According to HSE06 hybrid DFT, Sn2Si3Ge3 in No. 8 has a directional harmonic mean hole mass ⟨1/mh*⟩⁻¹ of 0.116 m0, a maximum phonon frequency at Γ (simulation cell) of 389.0 1/cm and a mixing energy relative to SnSi3 and SnGe3 in the Imm2 structure of 11.68 meV/atom.

According to MACE-MPA-0 (machine-learned potential), Na2CuAsSe4 in I-42m (remark: without LO-TO splitting) has a maximum zone-center phonon frequency (no LO-TO splitting) of 241 1/cm.